Calculated properties

r²SCAN+rVV10 gives FeY$_{2}$Br$_{2}$ (space group P$\bar{3}$m1) a net magnetic moment μ of 0.08 μ_B/atom.

r²SCAN+rVV10 predicts that HfMgN$_{2}$ (space group I4$_{1}$/amd) has a net magnetic moment μ of 0.00 μ_B/atom.

r²SCANh gives FeAsO$_{4}$ (ferric arsenate) (space group I4$_{1}$md) a net magnetic moment μ of 0.00 μ_B/atom.

HSE gives BaGeTeO$_{6}$ (space group P312) a net magnetic moment μ of 0.00 μ_B/atom.

r²SCAN+rVV10 gives NbON (niobium oxynitride) (space group Pmmn) a net magnetic moment μ of 0.00 μ_B/atom.

GGA-PBE predicts that NbCrF$_{6}$ (space group I4/mmm) has a net magnetic moment μ of 0.00 μ_B/atom.

r²SCAN gives CuCr2O4(SO4)2 (space group P21/c) (remark: the magnetic order is undecided) a net magnetic moment μ of 0.06 μ_B/atom.

r²SCAN gives Ca$_{2}$AsH (space group R$\bar{3}$m) a net magnetic moment μ of 0.00 μ_B/atom.

r²SCAN predicts that CrAuTe$_{4}$ (space group P2/m) has a net magnetic moment μ of 0.00 μ_B/atom.

r²SCAN gives K$_{2}$Ge$_{4}$O$_{9}$ (space group P6$_{3}$/m) a net magnetic moment μ of 0.00 μ_B/atom.

r²SCAN+rVV10 predicts that IrTeI (space group P2$_{1}$/c) has a net magnetic moment μ of 0.00 μ_B/atom.

HSEsol gives CuRb$_{2}$SbBr$_{6}$ (space group Fm$\bar{3}$m) a net magnetic moment μ of 0.00 μ_B/atom.